We ran rev-vdW-DF2 on CCHCHCO on the (0001) surface of ruthenium and found that its d(C_ads–Ru_surf), shortest is 1.99 Å, its d(O_ads–Ru_surf), shortest is 2.08 Å, its longest C-C bond length in the adsorbate is 1.47 Å, its length of the C–H bond in the adsorbed state is 1.09 Å and its length of the C–O bond in the adsorbed state is 1.30 Å.